DFT results

Task: estimate the DD-PBE0 on HSE06 geometries result for Cl at an interstitial site complexed with a substitutional S impurity (Clᵢ–S_Si) in Si (charge 0, spin 1/2, about Cs symmetry, nucleus: Si with 1 Cl at 2.09 Å and 3 Si at 2.32 to 2.34 Å, 4.77 Å from the atom with the most spin).
Answer: integrated spin magnetization in the atom's Voronoi volume 0.051 electrons

Q: What does DD-PBE0 on HSE06 geometries give for Co at an interstitial site (Coᵢ) in 4H-SiC (4H polytype, charge +1, spin 1, about C3v symmetry, nucleus: Si with 4 C at 1.88 to 1.90 Å, 3.78 Å from the atom with the most spin, mean of 3 alike)?
A: The integrated spin magnetization in the atom's Voronoi volume is 0.010 electrons.

Q: What does PBEsol on HSE06 geometries give for Ru at an interstitial site (Ruᵢ) in monoclinic HfO₂ in P2₁/c (charge +2, spin 1, about Ci symmetry, nucleus: Hf with 7 O at 2.05 to 2.24 Å and 1 Ru at 2.56 Å, 2.56 Å from the atom with the most spin, mean of 2 alike) (remark: the ground state is unsure)?
A: The integrated spin magnetization in the atom's Voronoi volume is -0.009 electrons.